First-principles data

SiH3(NEt2) adsorbed on Ir(111), with a quarter layer of O in fcc hollows (2×2), coverage 0.98 per nm², intact; rev-vdW-DF2 (remark: not checked against measurements; at best metastable, as a reacted form is lower in r2SCAN+rVV10); ΔE_ads (negative means binding): -1.04 eV
SiH₃ on the 2×1 reconstructed Si(100) surface terminated by one Cl per dimer atom, coverage 0.85 per nm², intact; HSE06-D3//r2SCAN+rVV10 (remark: not checked against measurements; a self-trapped state could be lower; the gap nearly closes, so it's sensitive to the cell and method; at best metastable, as a reacted form is lower in r2SCAN+rVV10); ΔE_ads (negative means binding): -0.58 eV